| compound | symmetry | functional | remark | ΔH$_{mix}$ relative to YCo$_5$ (P6/mmm) and YIr$_5$ (P6/mmm) [meV/atom] |
|---|---|---|---|---|
| YCo$_3$Ir$_2$ | P6/mmm, hexagonal | DFT (LDA) | doubtful: it includes the strain energy of another functional's geometry | 20.22 |